Computed values

When Ca3AsN [Pm-3m] is calculated with r2SCAN+rVV10, the formation energy is -1.32 eV per atom.